First-principles data

crystal  symmetry  functional  result
Fe2P2O7  C2/m  r2SCAN+U  field gradient Vzz (Fe) 15.8 ×10²¹ V/m²; field gradient's asymmetry (Fe) 0.89; field gradient Vzz (P) 6.54 ×10²¹ V/m²; field gradient's asymmetry (P) 0.03
MoO(HSO4)(SO4)  P21/c  r2SCAN+U+rVV10  field gradient Vzz (Mo) 3.39 ×10²¹ V/m²; field gradient's asymmetry (Mo) 0.60; quadrupole coupling size (Mo) 1.80 MHz; highest NQR line (Mo) 0.509 MHz; field gradient Vzz (H) 2.19 ×10²¹ V/m²; field gradient's asymmetry (H) 0.20